At the HSE06 level, NiIn2Se4 in No. 1 shows a theoretical min. direct gap of 1.82 eV.
At the HSE06 level, KRhF5 in No. 74 shows a theoretical min. direct gap of 2.73 eV.
According to HSE06, Cs3LaPm2Te6 in No. 12 (remark: 4f levels left out) has a theoretical min. direct gap of 2.47 eV, a theoretical E_gap with SO coupling of 1.71 eV and a theoretical direct gap E_g,dir with spin-orbit coupling included of 2.35 eV.
At the r2SCAN+rVV10 level, Cs2CoVSe4 in Fddd shows a theoretical min. direct gap of 0.78 eV.
According to HSE06, PbSiSe3 in C2/m has a theoretical min. direct gap of 2.37 eV, a theoretical E_gap with SO coupling of 1.98 eV and a theoretical direct gap E_g,dir with spin-orbit coupling included of 2.17 eV.
According to r2SCAN+rVV10, C17H12BrCl4NO2 in P21 has a theoretical min. direct gap of 3.71 eV.
At the HSE06 level, Ba2InAlO5 in No. 194 shows a theoretical min. direct gap of 3.43 eV and a theoretical E_gap with SO coupling of 3.41 eV.
According to HSE06, huntite-type yttrium iron borate in No. 155 has a theoretical min. direct gap of 3.78 eV.
According to HSE06, C14H18N2OS in No. 2 has a theoretical min. direct gap of 4.34 eV and a theoretical E_gap with SO coupling of 4.24 eV.
According to r2SCAN+rVV10, Cm2GeBr2 in P-3m1 has a theoretical min. direct gap of 0.39 eV.
At the HSE06 level, Cs2HgSiCl6 in No. 225 shows a theoretical min. direct gap of 3.22 eV, a theoretical E_gap with SO coupling of 2.67 eV and a theoretical direct gap E_g,dir with spin-orbit coupling included of 3.20 eV.
At the HSE06 level, Ba2Zn2(PO4)2(TeO3) in No. 14 shows a theoretical min. direct gap of 5.69 eV, a theoretical E_gap with SO coupling of 5.59 eV and a theoretical direct gap E_g,dir with spin-orbit coupling included of 5.65 eV.
According to HSE06, rhombohedral BiFeO3 in R3c has a theoretical min. direct gap of 3.47 eV and a theoretical E_gap with SO coupling of 3.35 eV.
At the HSE06 level, LiAc2IrO6 in No. 148 shows a theoretical min. direct gap of 1.35 eV.
According to r2SCAN+rVV10, Rb4OF2 in No. 55 has a theoretical min. direct gap of 2.08 eV.
At the HSE06 level, Ba2Mg2As2O in P63/mmc shows a theoretical min. direct gap of 2.11 eV and a theoretical E_gap with SO coupling of 1.66 eV.
At the HSE06 level, KNbTeO6 in No. 46 shows a theoretical min. direct gap of 4.43 eV, a theoretical E_gap with SO coupling of 4.16 eV and a theoretical direct gap E_g,dir with spin-orbit coupling included of 4.43 eV.
At the HSE06 level, YbYS3 in No. 63 shows a theoretical min. direct gap of 1.69 eV.
At the HSE06 level, K2FeF5 in No. 62 shows a theoretical min. direct gap of 5.27 eV.
At the HSE06 level, BeIn2Se4 in No. 82 shows a theoretical min. direct gap of 2.20 eV, a theoretical E_gap with SO coupling of 2.06 eV and a theoretical direct gap E_g,dir with spin-orbit coupling included of 2.06 eV.
According to HSE06, Cd2SnCl8 in No. 121 has a theoretical min. direct gap of 4.43 eV, a theoretical E_gap with SO coupling of 4.39 eV and a theoretical direct gap E_g,dir with spin-orbit coupling included of 4.39 eV.
At the HSE06 level, Ca2MnIrO6 in No. 12 shows a theoretical min. direct gap of 1.09 eV.
According to HSE06, Cs3TbEr2S6 in No. 12 (remark: 4f levels left out) has a theoretical min. direct gap of 3.36 eV.
According to HSE06, thallium cobaltinitrite (Tl3Co(NO2)6) in No. 202 has a theoretical min. direct gap of 3.08 eV, a theoretical E_gap with SO coupling of 2.64 eV and a theoretical direct gap E_g,dir with spin-orbit coupling included of 2.94 eV.
According to HSE06, Cu2FeInS4 in I-42m has a theoretical min. direct gap of 1.45 eV.
According to GW (G0W0 from r2SCAN), MgVF6 in No. 2 has a theoretical min. direct gap of 4.09 eV, a theoretical E_gap with SO coupling of 4.03 eV, an energy separation between the spin-up and spin-down valence band maxima of 3.61 eV, an absolute energy difference between the majority- and minority-spin CBMs of 0.64 eV, a Z_VBM of 0.72 and a quasiparticle renormalization factor Z at the CBM of 0.71.
According to HSE06, Li7USe6 in No. 146 has a theoretical min. direct gap of 2.35 eV.
According to HSE06, PbMnCl4 in No. 141 has a theoretical min. direct gap of 4.61 eV and a theoretical E_gap with SO coupling of 3.90 eV.
According to HSE06, Cs2EuI2Cl2 in No. 139 has a theoretical min. direct gap of 3.39 eV and a theoretical E_gap with SO coupling of 3.07 eV.
According to HSE06, RbBeInBr4 in No. 11 has a theoretical min. direct gap of 4.61 eV and a theoretical E_gap with SO coupling of 4.23 eV.
At the HSE06 level, Sr7HfN6 in No. 60 shows a theoretical min. direct gap of 2.04 eV, a theoretical E_gap with SO coupling of 2.04 eV and a theoretical direct gap E_g,dir with spin-orbit coupling included of 2.04 eV.
At the HSE06 level, Na5Eu4Si4O16F in No. 82 shows a theoretical min. direct gap of 3.52 eV.